Simulation summary

Crystal, Space group, Method, Electron-phonon coupling constant λ
Ac1 Au1, "Cmcm, orthorhombic", linear response in PBEsol, 0.35
AuPb, P63/mmc, linear response in PBEsol, 0.49
AcTc2Ru2Ge2, Cmmm, linear response in PBEsol, 0.18
ZrTc2Sn, Fm-3m, linear response in PBEsol, 0.55
HfB, Cmcm, linear response in PBEsol, 0.36
Cu1 Ga1 Ge1 Pt4, "P4/mmm, tetragonal", linear response in PBEsol, 0.19
La2 Rh3 Zn1, "R-3m, rhombohedral", linear response in PBEsol, 0.54
Al1 Be2 Pd2 Sc1, "Cmmm, orthorhombic", linear response in PBEsol, 0.61